Calculated properties

[DD-PBE0 on HSE06 geometries] alpha-aluminum(III) oxide, fluorine–vacancy complex (F_{O}–V_{Al}), charge -1, spin 1/2, about C1 symmetry, nucleus: Al with 6 O at 1.82 to 2.01 Å, 1.87 Å from the atom with the most spin: quadrupole coupling constant CQ(²⁷Al) = -2.30 MHz, spin density integrated over the atom's Voronoi cell = -0.004 electrons